Calculated properties

Q: What does EAM (force field) give for tetragonal Ag<sub>3</sub>Cu (I4/mmm, No. 139)?
A: The K<sub>0</sub> is 118 GPa.

Q: What does HSE06 give for rhombohedral Ta<sub>2</sub>TiNb<sub>3</sub> (R-3m, No. 166)?
A: The K<sub>0</sub> is 184 GPa.